Simulation summary

At the DFT-PBEsol level, the band of the symmetric C-H stretch of CH3 bonded to O (8 modes per cell) on OCH3-functionalized (101) face of α-cristobalite SiO2 (4.9 groups/nm²) (supercell cross-section 1.6 nm²) (remark: such values missed their lab check in r2SCAN+rVV10) shows an ω_harm (intensity-weighted mean) of 2926 1/cm.

According to DLPNO-CCSD(T)/CBS//B3LYP-D4 plus ωB97M-V/SMD solvation, the aqueous reaction H2O + H8O7Si5 (SMILES O[Si]12O[SiH2]O[SiH](O[SiH2]O1)O[SiH2]O2) → H10O8Si5 (SMILES O[SiH2]O[SiH]1O[SiH2]O[Si](O)(O)O[SiH2]O1) (solutes in molecular (undissociated) form, 1 M in pure water, implicit solvation only) (remark: checked against only a few measurements) has a Gibbs free energy of reaction at 25 °C of 20.2 kJ/mol.

According to DFT-r2SCAN, an O atom (bonded to 1 Ga and 2 Zn; to 1 In, 1 Ga and 2 Zn without the defect; 2.90 Å from the defect) at an O vacancy holding one H (charge -1; as H on metal; the missing O was bonded to 2 In and 1 Ga; nearest metals Ga at 2.0 Å, In at 2.6 Å, In at 2.9 Å, Ga at 2.9 Å and Zn at 3.3 Å) in reduced-density amorphous InGaZnO4 (ρ = 5.53 g cm⁻³) (remark: not checked against measurements; a learned potential made the glass; metals trap two of the electrons, and in HSE06 such forms are almost never as stable as charge +1; without the cell's charged background, about 0.2 eV higher per unit of positive charge; with the core hole its sign may differ) has an O 1s binding energy shift without final-state effects, relative to the O average in the defect-free film of -0.64 eV and a change in the atom's initial-state O 1s binding energy on introducing the defect of -0.33 eV.

At the DFT-r2SCAN level, the coincidence interface of Mo(110) with two sheets of graphene (16:22 surface unit cell match, twist angle 6.2°, graphene strain -0.1% and -2.6%) (remark: not checked against measurements; an idealized interface; a lower structure may exist) shows a W_sep for cleavage within the Mo, interfacial Mo layer left on the interface of 6.02 J m⁻².

According to ωB97M-V//PBE0-D3(BJ), the gas-phase reaction La(OtBu)3 → La(OH)(OtBu)2 + Me2C=CH2 (remark: not checked against measurements) has a single-step enthalpy barrier at 298 K of 269.7 kJ/mol, a Gibbs activation energy of the one-step reaction at 298 K and 1 bar of 268 kJ/mol, a Gibbs activation energy of the one-step reaction at 500 K and 1 bar of 268 kJ/mol and a Gibbs activation energy of the one-step reaction at 700 K and 1 bar of 267 kJ/mol.

At the transition-state theory on r2SCAN+rVV10 level, the reaction Ru(EtCp)2 → Ru(EtCp)* + EtCp* (Ru(EtCp)2 = bis(ethylcyclopentadienyl)ruthenium) at a full inhibitor layer of bis(dimethylamino)dimethylsilane (bound by SiMe2(NMe2)2 → SiC6H17N2* + ½ H2; 0.7 per nm²) on clean (0001) facet of Co (lateral cell area 1.47 nm², under 10 Pa of gas) (remark: not checked against measurements; from a constrained structure, not a true saddle; the inhibitors move aside, over an unknown barrier; with estimated vibrations) shows a log10 of the pre-exponential factor for the reaction from the adsorbed state in s⁻¹ at 250 °C of 13.1 and a common logarithm of the forward reaction rate coefficient (per second, from the adsorbed state) at 250 °C of 12.7.

According to DFT-PBEsol, the band of the Si-H stretch of SiH bonded to three Si (one mode per cell) at the reacting site after the step Si-H* + MoO2Cl2 → Si-MoO2Cl* + HCl on H-terminated Si(100)-(2×1) (one H per dimer atom) (supercell cross-section 1.2 nm²) (remark: the product may have lower forms) has an avg. bond length (stretching bonds) of 1.503 Å.

At the harmonic transition-state theory on rev-vdW-DF2 level, decomposition of adsorbed Al(C2H5)3 to adsorbed Al(C2H5)2 and adsorbed C2H5 on Al/Sc-terminated Al3Sc(111) (remark: this method missed its lab check on barriers) shows a log10 k_fwd (s⁻¹) at 200 °C of 10.1, a log10 k_fwd (s⁻¹) at 300 °C of 10.4, a log10 k_fwd (s⁻¹) at 400 °C of 10.7, a log10 of the reverse rate coefficient in s⁻¹ per surface site at 300 °C, for unit coverages of the reacting species of 7.8 and a log10 of the reaction probability per gas-surface collision at 300 °C of 0.0.

At the r2SCAN ΔSCF on r2SCAN+rVV10 geometries level, a surface Hf atom (bonded to 6 O, and to I of the adsorbate; 1.8 Å below the adsorbate-free surface's top heavy atom) beside the adsorbed product of the step O-H* + O-HfI3* → (O)2HfI2* + HI (earlier: HfI4 binds at O-H and loses I as HI) on hydroxylated monoclinic HfO2 (-111) facet with 2.3 terminal OH and 2.3 μ-OH groups per nm² (areal coverage of 0.76 per square nanometer) (remark: its lab check passed, but had no case like this; its calibration, in a metal, may not carry over; the product may have lower forms; less sure for a transition metal in a compound) shows a Hf 4f7/2 binding energy (referenced to the vacuum level of the adsorbate-free surface, calibrated to one measured line) of 21.37 eV.

At the DFT-r2SCAN level, an O atom (bonded to 3 In and 1 Zn; 3.40 Å from the defect) at interstitial H (charge -1; as a hydroxyl; nearest metals Zn at 2.4 Å, Zn at 2.5 Å, Zn at 2.5 Å, Ga at 2.7 Å and In at 2.8 Å) in In-Ga-Zn oxide (amorphous, 5:1:6 metal atomic ratio) (remark: not checked against measurements; a learned potential made the glass; it may ionize in a larger cell; metals trap two of the electrons, and in HSE06 such forms are almost never as stable as charge +1; includes a lasting rearrangement of the glass; without the cell's charged background, about 0.2 eV higher per unit of positive charge; with the core hole its sign may differ) shows an O 1s binding energy shift without final-state effects, relative to the O average in the defect-free film of -0.37 eV and a change in the atom's initial-state O 1s binding energy on introducing the defect of -0.73 eV.

At the rev-vdW-DF2 level, CCCC adsorbed on Al-terminated Al3Ti(110) (remark: this method missed its lab check) shows an E_f (vs. CH4(g), H2(g)) of 6.86 eV.

According to ωB97M-V//ωB97X-D3(BJ), the reaction SnH3Cl⁺(g) → SnH3(g) + Cl⁺(g) (remark: not checked against measurements) has a ΔE_diss(0 K) of 6.28 eV.

At the HSE06 + a hydrogenic model with r2SCAN's band mass level, Nb replacing Ti (NbTi) in anatase titanium(IV) oxide in I4_1/amd, tetragonal (remark: less sure for a partly filled d or f shell; the host's gap is unsure; this method missed its lab check) shows a (+/0) charge transition level above the VBM of 3.68 eV and a (+/0) charge transition level below the CBM of 0.00 eV. As measured, TiO2 (phase not stated) has a defect level below the conduction band of 0.05 eV (for Nb, donor, approximate ionization energy).

According to DFT-HSE06, oxygen vacancy near the a-SiO2/a-InGaZnO4 interface (a-SiO2 side, 0.1 Å from interface 2, local coordination 2 In + 1 Si) (remark: one site in one model; a metastable level; a nearby site is lower; a lower state of another sort isn't counted; this method missed its lab check; includes rebonding) has a Franck–Condon (vertical) transition level from charge +1 to +2, above Ev of a-InGaZnO4 of 0.54 eV, a relaxation energy after the vertical transition from charge +1 to +2 of 2.05 eV and a ΔQ between the relaxed geometries of charge states +2 and +1 of 10.3 amu^½ Å.

According to r2SCAN on r2SCAN+rVV10 geometries, a surface Ru atom (bonded to 6 Al and 4 Ru, and to C and O of the adsorbate; 0.1 Å above the adsorbate-free surface's top heavy atom; one of 3 alike) beside intact adsorbed tricarbonyl(2,3-dimethylbutadiene)ruthenium on bare RuAl(110) surface (areal coverage of 1.00 per square nanometer) (remark: at best metastable, as a reacted form is lower) has a Q_Bader of Ru (ground state) of -1.39 e, a Q_Bader of Ru (final state, incl. core-hole charge) of -1.29 e and a peak-to-peak variation of the initial-state ruthenium 3d5/2 shift among like atoms of 0.09 eV.

At the ωB97M-V//ωB97X-D3(BJ) level, the gas-phase dissociation NbO2(OH)⁻ → NbO2 + OH⁻ (remark: not checked against measurements) shows a ΔE_diss(0 K) of 5.30 eV.

According to r2SCAN-D4//ωB97X-D3(BJ), the gas-phase reaction HfCl4 + cyclo[OSiH2OSiH2] → Hf(OSiH2OSiH2Cl)Cl3 (second reactant: a molecular model of a siloxane ring of two Si; surface modeled: silica) (remark: not checked against measurements) has an activation enthalpy at 298 K relative to the separated reactants on the singlet surface of -45.6 kJ/mol.

At the rev-vdW-DF2 level, an adlayer of atomic F on W(110) (1.14 nm² cell) shows a work function at an adsorbate density of 16.7 nm⁻² of 6.24 eV, a mean net charge per adsorbate from Bader analysis, coverage 16.7 per nm² of -0.64 e, a work function at an adsorbate density of 17.6 nm⁻² of 6.36 eV, a mean net charge per adsorbate from Bader analysis, coverage 17.6 per nm² of -0.64 e, a work function at an adsorbate density of 19.3 nm⁻² of 6.80 eV and a mean net charge per adsorbate from Bader analysis, coverage 19.3 per nm² of -0.62 e.

According to harmonic transition-state theory on rev-vdW-DF2, the reaction MoF6* + H* → MoF5* + HF* on Mo(110) precovered with 5.3 H per nm² (1.12 nm² cell) (remark: this method missed its lab check on clean surfaces' barriers; only an estimate, as no saddle converged; may be too fast, as any rise to the separated fragments isn't counted; further bonds break past the saddle) has a common logarithm of the rate constant of the forward reaction in s⁻¹ per site, at 200 °C and unit coverages of 3.4, a common logarithm of the rate constant of the forward reaction in s⁻¹ per site, at 300 °C and unit coverages of 5.1 and a common logarithm of the rate constant of the forward reaction in s⁻¹ per site, at 400 °C and unit coverages of 6.3.

According to PBEsol (partly with r2SCAN force constants) + T-matrix and Boltzmann transport, H replacing P (HP) in cubic indium monophosphide in F-43m, cubic (off-centre H configuration, q = +2, n_def = 1 × 10^20 cm^-3, phonon–electron scattering omitted) (remark: the same calculation in r2SCAN missed its lab check on dopants that give free carriers; the defect's scattering is probably a little low) has a mean defect-induced phonon scattering rate at 0.5 THz of 0.51 ns⁻¹, a mean defect-induced phonon scattering rate at 1 THz of 23 ns⁻¹, a mean defect-induced phonon scattering rate at 1.5 THz of 110 ns⁻¹, a mean defect-induced phonon scattering rate at 2 THz of 77 ns⁻¹ and a mean defect-induced phonon scattering rate at 3 THz of 150 ns⁻¹.

According to transition-state theory on ωB97M-V//r2SCAN+rVV10, Mo(CO)6 adsorbed on a full inhibitor layer of butyl(dimethylamino)dimethylsilane (bound by SiMe2(nBu)(NMe2) + H* → SiC6H15* + C2H7N; 2.7 per nm²), less one molecule per cell, on amorphous Al2O3 surface with an OH density of 7.2 nm⁻² (lateral cell area 1.11 nm², under 10 Pa of gas) (remark: not checked against measurements; one patch of a glass that a learned potential made; the reference layer relaxed to a lower form; the slab has a lower form; with estimated vibrations) has a common logarithm of the fraction of sites occupied by the intact molecule at equilibrium at 250 °C, disregarding reactions of -8.4.

According to r2SCAN+rVV10, WCl5 on a clean germanium (100) surface, p(2×2) reconstruction with asymmetric (buckled) dimers (not dissociated, surface concentration 0.78E14 cm-2) (remark: the gap nearly closes, so it's sensitive to the cell and method) has an E_def,surf of 0.65 eV, an adsorbate deformation energy of 1.86 eV, an interaction energy of the strained adsorbate and surface in the distortion/interaction analysis of -4.74 eV, a dispersion component of the adsorption energy from the nonlocal correlation functional of -0.49 eV, an adsorption-induced change in zero-point energy of 0.01 eV and a maximum harmonic frequency of the adsorbate of 380 1/cm.

According to scalar-relativistic PBE0, the phosphorus–chromium neutral-atom pair in isolation (lowest-energy state found, with respect to the isolated atoms) (remark: not checked against measurements) has an interaction energy ΔE_int at 0.5 Å of 761.2 eV, an interaction energy ΔE_int at 0.6 Å of 450.0 eV, an interaction energy ΔE_int at 0.7 Å of 282.2 eV, an interaction energy ΔE_int at 0.8 Å of 172.8 eV, an interaction energy ΔE_int at 0.9 Å of 104.1 eV and an interaction energy ΔE_int at 1 Å of 63.89 eV.

According to r2SCAN+rVV10, Hf0.5Zr0.5O2 (polar orthorhombic Pca2₁) doped with Ga on 6.25% of the cation sublattice and charge-balanced by vacancies on 1.56% of O sites (Hf15Zr15Ga2O63 SQS supercell, one configuration, matched to the polar phase's (001) plane at +3% biaxial strain, own lowest-energy orientation) has a Ga effective coordination number of 4.9, a mean Ga bond length of 1.968 Å, a Hf effective coordination number of 6.3, a mean Hf bond length of 2.128 Å, a Zr effective coordination number of 6.3 and a mean Zr bond length of 2.142 Å.